CaScLiS3 (C2/m) by r²SCAN -> formation enthalpy -2.1 eV per atom
GaPS2Se2 (P1) by r²SCAN+D3(BJ)-ATM (remark: doubtful: it includes the strain energy of another functional's geometry) -> formation enthalpy -0.5 eV per atom
Br<sub>2</sub>HgI<sub>2</sub>Pb (C2/m) by r²SCAN+D3(BJ) -> formation enthalpy -0.9 eV per atom
Cs<sub>2</sub>F<sub>6</sub>Pt (Fm-3m) by PBEsol -> formation enthalpy -2.2 eV per atom
Al<sub>2</sub>GaPSb<sub>2</sub> (Imm2) by TM -> formation enthalpy -0.1 eV per atom
MgZn2As2 (P-3m1) by HSE06 -> formation enthalpy -0.4 eV per atom
Ga<sub>4</sub>LaPt<sub>3</sub> (P4/mmm) by HSE06 -> formation enthalpy -0.9 eV per atom
PbGa2S2Se2 (Cccm) by r²SCAN -> formation enthalpy -0.8 eV per atom
PV (P-6m2) by RPA@r²SCAN -> formation enthalpy -0.8 eV per atom; vs measured: PV (P63/mmc): formation enthalpy = -255.2 kJ/mol (298 K, relative to red phosphorus)
GaLa<sub>4</sub>Mg (P4/mmm) by HSE06 (remark: doubtful: it includes the strain energy of another functional's geometry) -> formation enthalpy -0.2 eV per atom
CaN<sub>4</sub>Si<sub>2</sub>Zn (I-4) by PET-MAD-S 1.6 (machine-learned potential) -> formation enthalpy -1.2 eV per atom
Ba<sub>2</sub>Hf<sub>3</sub>S<sub>8</sub> (C2/m) by PBEsol -> formation enthalpy -1.8 eV per atom
HfAuIn (P4/nmm) by optB86b-vdW (remark: doubtful: it includes the strain energy of another functional's geometry) -> formation enthalpy -0.3 eV per atom
Ag<sub>2</sub>I<sub>4</sub>Pb (C2/m) by PBEsol -> formation enthalpy -0.5 eV per atom
BCdCl<sub>2</sub>CsO<sub>3</sub>Zn (R3) by MS1 -> formation enthalpy -1.8 eV per atom
HfTiZn<sub>2</sub> (P4mm) by OFR2 -> formation enthalpy -0.1 eV per atom
Al<sub>3</sub>Ga<sub>2</sub>InSb<sub>6</sub> (P3m1) by PET-OMat-S (machine-learned potential) -> formation enthalpy -0.1 eV per atom
C<sub>2</sub>Hf<sub>3</sub>N<sub>2</sub>Ti (Cmmm) by PBEsol -> formation enthalpy -1.5 eV per atom
LiPtTiTl (F-43m) by PBEsol -> formation enthalpy -0.5 eV per atom
GaNi<sub>2</sub>Zn (P4/mmm) by r²SCAN+rVV10 -> formation enthalpy -0.3 eV per atom
Au<sub>5</sub>Ta (C2/m) by PET-OMAD-S (machine-learned potential) -> formation enthalpy 0.0 eV per atom
La3GeTe2 (P-3m1) by r²SCAN -> formation enthalpy -1.6 eV per atom
Ga<sub>2</sub>SeY<sub>2</sub> (R-3m) by r²SCAN -> formation enthalpy -1.4 eV per atom
B<sub>2</sub>O<sub>6</sub>SnTi (R-3) by r²SCAN -> formation enthalpy -2.5 eV per atom
BrIIn<sub>2</sub>Te<sub>2</sub> (Cm) by LDA -> formation enthalpy -0.6 eV per atom
BiCsF<sub>6</sub>Hg (P312) by r²SCAN -> formation enthalpy -2.3 eV per atom
Cs<sub>2</sub>Se (Fm-3m) by RPA@r²SCAN -> formation enthalpy -1.3 eV per atom
Cr2MoFe6Si3 (Immm) by optPBE-vdW (remark: doubtful: it includes the strain energy of another functional's geometry) -> formation enthalpy -0.2 eV per atom
Mg<sub>5</sub>Se<sub>4</sub>Te (Immm) by PBEsol -> formation enthalpy -1.2 eV per atom
HfSe<sub>3</sub>TeZr (P3m1) by HSE06+D3(BJ) -> formation enthalpy -1.4 eV per atom
CuMgZn (I4mm) by PBEsol -> formation enthalpy -0.1 eV per atom
Ba<sub>4</sub>S<sub>7</sub>SeSi<sub>2</sub> (P1) by r²SCAN -> formation enthalpy -1.9 eV per atom